orthorhombic Al4GaSb5O20 [Cmmm, No. 65] / r²SCAN / heat of formation -2.2 eV per atom
orthorhombic ordered Na0.5Li0.5I [Pna2_1, No. 33] / r2SCAN+rVV10 / heat of formation -1.4 eV per atom
hexagonal AuSrGe [P-6m2, No. 187] / GGA-PBE / heat of formation -0.7 eV per atom
cubic TcSi [Pm-3m, No. 221] / r²SCAN / heat of formation -0.4 eV per atom
KMg(CO3)F [P-6] / r²SCAN / heat of formation -2.4 eV per atom
cubic La4Ge3 [I-43d, No. 220] / r²SCAN / heat of formation -1.0 eV per atom
cubic Fe2GdH6 [F-43m, No. 216] / HSE / heat of formation -0.3 eV per atom
LuSeI [Pmmn] / r2SCAN+D4 / heat of formation -1.9 eV per atom
CaCl2 [I41/amd] / HSE / heat of formation -2.6 eV per atom [measured: CaCl2 (Pnnm): formation enthalpy -2.748 eV/atom (298 K)]
rhombohedral GaPtBa2 [R3m, No. 160] / r²SCAN / heat of formation -0.7 eV per atom
rhombohedral Li2GeTeO6 [R3, No. 146] / r²SCAN / heat of formation -1.7 eV per atom
orthorhombic AuTlSe [Cmcm, No. 63] / r2SCAN+rVV10 / heat of formation -0.2 eV per atom
TlSnIF2 [Cm] / r²SCAN / heat of formation -1.7 eV per atom
trigonal Li4Si [P-3m1, No. 164] / r²SCAN / heat of formation 0.0 eV per atom
rhombohedral Au3CaP2 [R-3m, No. 166] / r2SCAN+rVV10 / heat of formation -0.5 eV per atom
rocksalt CsBr / r2SCAN+rVV10 / heat of formation -2.0 eV per atom [measured: CsBr (Pm-3m): formation enthalpy -2.12 eV/atom (298 K)]
Li5B2 [R-3m] / r2SCAN+rVV10 / heat of formation -0.1 eV per atom
triclinic ZrS3C2N2 [P-1, No. 2] / r2SCAN+rVV10 / heat of formation -0.4 eV per atom
Mn2Pd4As [I4/mmm] / r²SCAN / heat of formation -0.4 eV per atom
Hf2GeAs3 [P-4m2] / r²SCAN / heat of formation -0.8 eV per atom
antiperovskite InSc3N / GGA-PBEsol / heat of formation -1.2 eV per atom
Ca2AgSi3 [Fmmm] / r²SCAN / heat of formation -0.5 eV per atom
NaNi2As2 [R-3] / r2SCAN+rVV10 / heat of formation -0.3 eV per atom
monoclinic Ir2TaB2 [Cc, No. 9] / r²SCAN / heat of formation -0.5 eV per atom